We ran r2SCAN on ZrTiSi4 (space group Pmma) and found that its density of states within about 0.4 eV of the Fermi energy is 0.270 states/eV per atom.

We ran PBEsol on orthorhombic Fe7CoB4 (space group Amm2) and found that its density of states within about 0.4 eV of the Fermi energy is 0.866 states/eV per atom, its spin polarisation near the Fermi level is -8.61 % and its max. atomic spin moment m_s is 1.859 μ_B.

When YRhSb (space group F-43m) is calculated with r2SCAN, the density of states within about 0.4 eV of the Fermi energy is 0.871 states/eV per atom.

When a neutral vacant Nb site in orthorhombic Nb2CN (space group Cmc21) (simulation box of 32 atoms) is calculated with HSE06, the density of states within about 0.4 eV of the Fermi energy is 0.351 states/eV per atom.

When a neutral Ge-on-Pd antisite in PtPdGe4 (space group R-3m) (24-atom cell) is calculated with r2SCAN, the density of states within about 0.4 eV of the Fermi energy is 0.375 states/eV per atom.

We ran PBEsol on orthorhombic Ti4Ru3Cu (space group Fmmm) and found that its density of states within about 0.4 eV of the Fermi energy is 0.614 states/eV per atom.

When Hf4AuZn3 (space group Pmm2) is calculated with PBEsol, the density of states within about 0.4 eV of the Fermi energy is 0.880 states/eV per atom.

When a neutral Ag vacancy in AgS2 (space group Pa-3) (24-atom cell) is calculated with v2-sregTM, the density of states within about 0.4 eV of the Fermi energy is 0.458 states/eV per atom.

When orthorhombic ScIrRuAs2 (space group F222) is calculated with M11-L, the density of states within about 0.4 eV of the Fermi energy is 0.494 states/eV per atom.

When a Zn substitutional on Cu (next to 8 Cu) in rhombohedral Pd3Cu4 (space group R-3) (on 1 of 16 sublattice sites) is calculated with PBEsol (remark: doubtful), the density of states within about 0.4 eV of the Fermi energy is 0.492 states/eV per atom.

We ran PBEsol on a substitutional Pb dopant in α-Sn (space group Fd-3m) (on 1 of 32 sublattice sites) and found that its density of states within about 0.4 eV of the Fermi energy is 0.099 states/eV per atom.

When Pt3Ni5 (space group Cmmm) is calculated with N12, the density of states within about 0.4 eV of the Fermi energy is 1.581 states/eV per atom, the spin polarisation near the Fermi level is -39.22 % and the max. atomic spin moment m_s is 0.622 μ_B.

We ran HSE06 on neutral antisite Ta on the Ir sublattice in cubic Ta7Ir (space group Pm-3) (simulation box of 32 atoms) and found that its density of states within about 0.4 eV of the Fermi energy is 0.689 states/eV per atom.

When an Ir substitutional on Pd in trigonal Pd2In3 (space group P-3m1) (on 1 of 12 sublattice sites) is calculated with LDA, the density of states within about 0.4 eV of the Fermi energy is 0.334 states/eV per atom.

We ran SOGGA on rhombohedral Ti2V2W3 (space group R-3m) and found that its density of states within about 0.4 eV of the Fermi energy is 1.324 states/eV per atom.

We ran HSE06 on monoclinic Nb6WCN6 (space group Cm) and found that its density of states within about 0.4 eV of the Fermi energy is 0.067 states/eV per atom.